Calculated properties

Ag2Ti in No. 129 / r²SCAN / ⟨q_Bader⟩(Ag) -0.24 e
TaCrMnGa in F-43m / r²SCAN / ⟨q_Bader⟩(Ta) 0.45 e / ⟨q_Bader⟩(Cr) 0.20 e / ⟨q_Bader⟩(Mn) -0.32 e / ⟨q_Bader⟩(Ga) -0.33 e
AgZn3 in No. 187 / r²SCAN / ⟨q_Bader⟩(Ag) -0.19 e / ⟨q_Bader⟩(Zn) 0.06 e
Ba4I4Pt in No. 12 / r2SCAN+rVV10 / ⟨q_Bader⟩(Ba) 1.31 e / ⟨q_Bader⟩(Pt) -2.04 e / ⟨q_Bader⟩(I) -0.80 e
EuIn4Ir in No. 63 / r²SCAN / ⟨q_Bader⟩(Eu) 1.30 e / ⟨q_Bader⟩(Ir) -1.48 e / ⟨q_Bader⟩(In) 0.05 e
Mg2Pt3Sn2 in No. 160 / r²SCAN / ⟨q_Bader⟩(Mg) 1.63 e / ⟨q_Bader⟩(Pt) -1.50 e / ⟨q_Bader⟩(Sn) 0.61 e
Mn3Cr2Nb(PO4)6 in P1 / r2SCAN+U / ⟨q_Bader⟩(Mn) 1.74 e / ⟨q_Bader⟩(Cr) 2.00 e / ⟨q_Bader⟩(Nb) 2.94 e / ⟨q_Bader⟩(P) 3.88 e / ⟨q_Bader⟩(O) -1.48 e
C4HfNb5 in No. 12 / r²SCAN / ⟨q_Bader⟩(Hf) 1.98 e / ⟨q_Bader⟩(Nb) 1.16 e / ⟨q_Bader⟩(C) -1.95 e
AuVS2 in P63/mmc / r²SCAN / ⟨q_Bader⟩(Au) 0.16 e / ⟨q_Bader⟩(V) 1.43 e / ⟨q_Bader⟩(S) -0.80 e
AlBa2NpTe5 in No. 36 / r2SCAN+rVV10 / ⟨q_Bader⟩(Ba) 1.41 e / ⟨q_Bader⟩(Al) 1.92 e / ⟨q_Bader⟩(Np) 1.65 e / ⟨q_Bader⟩(Te) -1.28 e
KNp4O12 in C2/m / r2SCAN+U / ⟨q_Bader⟩(K) 0.86 e / ⟨q_Bader⟩(Np) 2.87 e / ⟨q_Bader⟩(O) -1.03 e
Ba4F24HP3 in No. 2 / r²SCAN / ⟨q_Bader⟩(Ba) 1.76 e / ⟨q_Bader⟩(P) 4.00 e / ⟨q_Bader⟩(H) 0.74 e / ⟨q_Bader⟩(F) -0.82 e